Calculated properties

gas-phase ion-pair formation e⁻ + Ta(NtBu)(NMe2) → Ta(NtBu)⁻ + NMe2⁺ (rearranged) + e⁻ by ωB97M-V//ωB97X-D3(BJ) (remark: not checked against measurements) → thermochemical threshold energy at 0 K 9.01 eV
half-monolayer (2×1) phase of O in triply coordinated sites on W(110), Cl atom (in Cl3Hf; bonded to Hf; one of 2 alike) of reacted HfCl4 (split into Cl3Hf (on O and W) and Cl (on W)), surface concentration Γ = 0.88 nm⁻² by RPBE ΔSCF on r2SCAN+rVV10 geometries (remark: not checked against measurements; other products may be lower) → core-level Cl 2p3/2 binding-energy shift (relative to Cl bonded to Hf in gaseous HfCl4, after adding the adsorbate-free surface's work function) -2.45 eV
amorphous oxide with a metal composition of In:Ga:Zn = 5:1:3, Zn atom (bonded to 5 O; 2.48 Å from the defect) at interstitial H (charge -1; as a hydroxyl; nearest metals In at 2.3 Å, Zn at 2.5 Å, In at 2.5 Å, In at 2.7 Å and Zn at 3.0 Å) by DFT (r2SCAN) (remark: such values missed their lab check; a learned potential made the glass; metals trap two of the electrons, and in HSE06 such forms are almost never as stable as charge +1; includes a lasting rearrangement of the glass) → quadrupole coupling C_Q of ⁶⁷Zn -23.7 MHz, field-gradient asymmetry η 0.23
atomic F on F-precovered Ir(211) (12.8 F/nm²), surface cell area 1.09 nm² by optB88-vdW//rev-vdW-DF2 (remark: the same calculation in rev-vdW-DF2 missed its lab check on clean surfaces) → adsorption energy (negative if bound) -3.36 eV, change in adsorption energy from the clean surface (positive if weaker) 0.85 eV
CdTe:In (F-43m, N_In = 4.5×10²⁰ cm⁻³, 3.12% of Cd sites), neutral dopants in a periodic supercell, lattice constants fixed at the undoped r2SCAN+rVV10 values, without SOC by LAK on r2SCAN geometries (remark: not checked against measurements; its carriers are neither clearly free nor bound) → mean energy of the majority-spin In s level in the conduction band (above the valence band edge) 1.65 eV, bottom of the majority-spin In s level in the conduction band (above the valence band edge) 1.56 eV, top of the majority-spin In s level in the conduction band (above the valence band edge) 1.70 eV, filling of the majority-spin In s level in the conduction band 93 %, share on In of the majority-spin In s level in the conduction band 31 %
a shorted capacitor of polar (Pca21) Hf0.5Zr0.5O2 (001) between Si-ended CoSi2(001) electrodes, 8 cation planes thick, ordered alloy, fluorite-type CoSi2 strained to fit the film, abrupt single-domain model, polarization counted from cubic fluorite, with 1/2 H added for each outermost cation at its top interface, polarized toward the top interface by RPBE on r2SCAN+rVV10 geometries (remark: not checked against measurements; the electrode is strained by up to 5.1%) → shift of the top interface's electron barrier from the stoichiometric interface's -0.48 eV
low-cristobalite SiO2(101) (single-silanol coverage: 4.9 nm⁻²), band of the Si-O stretch of OH bonded to Si (mixed with the motion of the slab's own bonds; the higher in wavenumber of 2 such; 2 modes per cell) at the reacting site before the step O-HfCl3* + HCOOH → O-HfCl2(O2CH)* + HCl (earlier: HfCl4 binds at O-H and loses Cl as HCl), cell area 1.6 nm² by DFT (PBEsol) (remark: such values missed their lab check in r2SCAN+rVV10) → harmonic wavenumber (intensity-weighted mean) 970 cm-1
the aqueous oxidation of the Si-H bond of Si(SiH3)3-H (a cluster model of silicon) by H2O2, 4 further explicit waters, etchant at 1 mol/L, multistep oxidation by B3LYP-D4/C-PCM (remark: this method missed its lab check) → Gibbs energy rise at 25 °C (between the two points that set ωB97M-V's barrier) 136.1 kJ/mol
SiHCl3 on the clean TiN(111) surface, Ti-terminated, adsorbed as the whole molecule, 1.08 per square nanometre by r2SCAN+rVV10 (remark: this method missed its lab check; the slab's magnetism is unchecked; the slab's magnetism is probably much exaggerated; at best metastable, as a reacted form is lower in r2SCAN+rVV10) → adsorption energy (negative if bound) -0.71 eV
surface reaction CH3N(CH3)CH2CH(a) → N(CH3)2(a) + CH2CH(a) on NiSi(010) terminated by both Ni and Si atoms (cell with b < a < c) by rev-vdW-DF2 → C-N distance in the transition state (breaking bond) 2.35 Å, magnitude of the transition state's imaginary frequency (rigid slab) 139 cm-1, net Bader charge on the adsorbate in the transition state -1.43 e, zero-point correction to the forward barrier -0.16 eV
amorphous oxide with a metal composition of In:Ga:Zn = 2:1:2, O atom (bonded to 1 Ga and 3 Zn at 1.88 to 2.06 Å), melt-quench model no. 5, without defects by r2SCAN with semicore states (remark: such values missed their lab check; a learned potential made the glass; the sign means little, as η is near 1) → quadrupole coupling C_Q of ¹⁷O 3.04 MHz
cubic scandia in Ia-3, Pt-for-Sc substitution, 24d site, 6-fold O coordination, mean distance 2.12 Å by DFT (r2SCAN) (remark: this charge state isn't settled) → Bader charge of the Pt atom (defect charge +3) 1.92 e